r²SCAN+D3(BJ)-ATM run on Sr3MoO6 (space group R-3), K substituting for Sr, 1 in 12 finished: theoretical HOMO-LUMO energy gap ΔE_HL = 1.079 eV
optB88-vdW run on MnFe2Al (space group I4/mmm) finished: theoretical HOMO-LUMO energy gap ΔE_HL = 0.070 eV
r²SCAN+D3(BJ)-ATM run on In2GaSb3 (space group P3m1), Sn replacing Sb (Sn_Sb) (site 4 of 6), on 1 of 18 sublattice sites finished: theoretical HOMO-LUMO energy gap ΔE_HL = 0.000 eV
DD-r²SCANH run on MgV2O6 (space group C2/m), Sc replacing vanadium (Sc_V), on 1 of 6 sublattice sites finished: theoretical HOMO-LUMO energy gap ΔE_HL = 3.793 eV
vdW-DF3-opt2 run on In6GaAs3Sb4 (space group P1), Te replacing As (Te_As) (next to 1 Ga and 3 In), on 1 of 6 sublattice sites finished: theoretical HOMO-LUMO energy gap ΔE_HL = 0.000 eV
PBEsol+D3(BJ) run on Hg4S2SeTe (space group Pmm2) finished: theoretical HOMO-LUMO energy gap ΔE_HL = 0.000 eV
DFT-HSE06 run on Sn4SeTe3 (space group Cmmm), As replacing Se (As_Se), on 1 of 4 sublattice sites finished: theoretical HOMO-LUMO energy gap ΔE_HL = 0.000 eV
DFT (LDA) run on In4NP3 (space group Amm2), C replacing N (C_N), on 1 of 4 sublattice sites finished: theoretical HOMO-LUMO energy gap ΔE_HL = 0.000 eV
SOGGA run on GeSi2 (space group Amm2), Ga replacing Ge (Ga_Ge) (next to 1 Ge and 3 Si), on 1 of 12 sublattice sites finished: theoretical HOMO-LUMO energy gap ΔE_HL = 0.000 eV
DFT (LDA) run on Ge, substitutional Te atom (Te_Ge), on 1 of 32 sublattice sites finished: theoretical HOMO-LUMO energy gap ΔE_HL = 0.000 eV
DFT-r2SCAN run on Hg7Se2Te5 (space group Cm), Bi substituting for Te (site 2 of 5), 10% Bi finished: theoretical HOMO-LUMO energy gap ΔE_HL = 0.000 eV
DFT-PBEsol run on BeHg6Te7 (space group R3), neutral interstitial Cu (Cu_i), 28-site supercell finished: theoretical HOMO-LUMO energy gap ΔE_HL = 0.000 eV
DFT (LDA) run on Sb2S2Se (space group C2/m), As replacing S (As_S) (3-fold site), on 1 of 12 sublattice sites finished: theoretical HOMO-LUMO energy gap ΔE_HL = 0.000 eV
DFT-HSE06 run on WMo3 (space group Fm-3m) finished: theoretical HOMO-LUMO energy gap ΔE_HL = 0.000 eV
DFT (LDA) run on CdHg3S2Te2 (space group Amm2), neutral Hg vacancy (V_Hg) (site 2 of 2), 32-site supercell finished: theoretical HOMO-LUMO energy gap ΔE_HL = 0.000 eV
DFT-PBEsol run on SnSi7Ge8 (space group Amm2), neutral Ge vacancy (site 3 of 4), 32-atom cell finished: theoretical HOMO-LUMO energy gap ΔE_HL = 0.000 eV
DFT-HSE06 run on CuGa5Te8 (space group C2), Sb replacing Te (Sb_Te) (site 1 of 4), on 1 of 24 sublattice sites finished: theoretical HOMO-LUMO energy gap ΔE_HL = 0.000 eV
DFT-r2SCAN run on In4AsSb3 (space group Pm), neutral Sb-on-In antisite defect (Sb_In) (site 1 of 4), 32-site supercell finished: theoretical HOMO-LUMO energy gap ΔE_HL = 0.000 eV
DFT-HSE06 run on AgInSe2 (space group R-3m), W replacing In (W_In), on 1 of 7 sublattice sites finished: theoretical HOMO-LUMO energy gap ΔE_HL = 0.000 eV
TM run on Sn2Ge4SeTe5 (space group Pm) finished: theoretical HOMO-LUMO energy gap ΔE_HL = 0.034 eV
rVV10 run on HfPt2S3Se3 (space group P3m1), neutral Se vacancy (V_Se) (site 1 of 3), 36-site supercell finished: theoretical HOMO-LUMO energy gap ΔE_HL = 0.056 eV
DFT-HSE06 run on Ge7S3SeTe3 (space group P1), Cu replacing Ge (Cu_Ge) (next to 1 S and 2 Se), on 1 of 14 sublattice sites finished: theoretical HOMO-LUMO energy gap ΔE_HL = 0.000 eV
SG4 run on In4PAsSb2 (space group Amm2), Te replacing As (Te_As), on 1 of 4 sublattice sites finished: theoretical HOMO-LUMO energy gap ΔE_HL = 0.000 eV
ωB97X run on Mg2Cd2Se3Te (space group C2), Cu replacing Cd (Cu_Cd), on 1 of 8 sublattice sites finished: theoretical HOMO-LUMO energy gap ΔE_HL = 4.970 eV, total spin moment m_s of the cell = 1 μB, highest spin magnetic moment among all atomic sites = 0.382 μB